According to PBE, Mg3CO (Cmme) has a maximum first-shell bond length around oxygen of 2.465 Å. According to PBE, In₂Sc₅N₇ (I4/mmm, #139) (+0.75% [001] uniaxial strain) has an a of 3.222 Å, a cell parameter along the c axis of 32.48 Å, a mass density of 5.441 g/cm^3, a nearest-neighbor distance averaged over all atoms of 2.259 Å, a minimum distance from In to its nearest neighbors of 2.279 Å and a maximum first-shell bond length around indium of 2.395 Å. At the r2SCAN level, Zr6AlSb (P-6m2) (at 7.5 GPa) shows an a of 6.107 Å, a cell parameter along the c axis of 5.033 Å, a mass density of 7.112 g/cm^3, a nearest-neighbor distance averaged over all atoms of 3.016 Å and an average nearest-neighbor distance at the 12-coordinate Zr site of 3.066 Å. At the PBE level, TiAl₂SrO₆ (Imm2, #44) (biaxially strained by -3% in the (010) plane) shows a theoretical bandgap energy of 2.20 eV.